| Crystal | Space group | Case | Method | Theoretical bandgap [eV] |
|---|---|---|---|---|
| CoAu5 | P4/mmm | (101) surface, 11.1 Å film | HSE06 | 0.0 |
| ordered Mg$_{0.2}$Cd$_{0.8}$S$_{0.6}$Te$_{0.4}$ | I$\bar{4}$m2 | - | HSE12s | 1.8 |
| BiMg$_8$ | I4/mmm | (1 1 0) surface, film thickness 13.7 Å | MS-PBEl | 0.0 |
| Rh$_8$Ru | I4/mmm | (1 0 0) surface, film thickness 8.0 Å | HSE06 | 0.0 |